- Cd2Al2O5 [R3m]: MACE-MPA-0 (machine-learned potential) volume 12.1 Å3/atom
- trigonal Sr3Ga3Si2SbO14 [P321, #150], constrained to the Ba3Ga3Si2SbO14 lattice: HSE calculated minimum direct band gap 5.102 eV, median photon energy of the optical transitions 12.06 eV
- monoclinic HfZr2N3 [P2_1/m, #11]: rev-vdW-DF2 (remark: doubtful: it includes the strain energy of another functional's geometry) formation energy -1.97 eV/atom
- Hf4Ta4TeSe3 [I4mm]: r²SCAN+D3(BJ) volume 20.7 Å3/atom
- monoclinic tetrathiafulvalene (C6H4S4), external pressure of 0.5 GPa: r²SCAN+D3(BJ) hole effective mass mh* harmonically averaged over directions 1.920 mₑ
- Ag7Pb3 [C2/m], at 7.5 GPa: r²SCAN+SOC calculated energy band gap 0.00 eV
- tetragonal CuBGeS4 [I-4, #82]: HSE volume 18.1 Å3/atom
- tetragonal U2Rh2Sn [P4/mbm, #127], (001) biaxial strain, ε = +1.5%: GGA-PBEsol (remark: doubtful: the average over energy may be far from the value at the Fermi level itself, and can even change the other way) mean density of states in a window of roughly ±0.2 eV centred on EF 2.207 states/eV per atom
- monoclinic TiSn3S4Se4 [Pm, #6], +3% uniaxial strain parallel to [010]: r²SCAN+rVV10 mean density of states in a window of roughly ±0.4 eV centred on EF 0.217 states/eV per atom, elastic strain energy 6.345 meV per atom, stress along the uniaxial loading direction (positive for tension) 2.878 GPa
- tetragonal HfNi4Zn2Ge [P4/mmm, #123]: r²SCAN mean density of states in a window of roughly ±0.2 eV centred on EF 0.548 states/eV per atom
- TaAl3 [Fm-3m]: r²SCAN+SOC formation energy 0.23 eV/atom [experimental value: TaAl3 (I4/mmm): formation enthalpy = -26.1 kcal/mol (298 K)]
- Hf4Fe2IrRh [P4/mmm]: N12 (remark: doubtful: it includes the strain energy of another functional's geometry) formation energy -0.65 eV/atom
- monoclinic MgGa [C2/m, #12], +0.8% uniaxial strain parallel to [001]: LAK (remark: doubtful: the cells may differ in a second way, such as a distortion that only some of them made, so their differences needn't come from the stated change) mean density of states in a window of roughly ±0.2 eV centred on EF 0.341 states/eV per atom, average band velocity magnitude at EF 11.18 10⁵ m/s
- CsTaI6 [C2/m]: vdW-DF-C09 calculated minimum direct band gap 0.481 eV
- tetragonal BiO2 (bismuth dioxide) [P4_2/mnm, #136], initial structure: rutile: HSE mean density of states in a window of roughly ±0.4 eV centred on EF 0.270 states/eV per atom
- Nb4Mn4As7 [Fmm2]: GGA-PBE formation energy -0.28 eV/atom